Simulation summary

[r2SCAN] a-InGaZnO₄ cooled at a rate of 270 × 10¹² K/s, O atom (bonded to 4 In; to 3 In without the defect; 3.35 Å from the defect) at an O vacancy (charge 0; the missing O was bonded to 1 In, 1 Ga and 2 Zn; nearest metals Ga at 1.5 Å, In at 1.9 Å, Zn at 2.2 Å, Zn at 2.5 Å and In at 3.5 Å) (remark: not checked against measurements; a learned potential made the glass; with the core hole its sign may differ): O 1s BE shift (initial state only) vs. mean O BE of the defect-free film = -0.10 eV, initial-state O 1s core-level binding energy shift relative to the same atom in the defect-free structure = 0.01 eV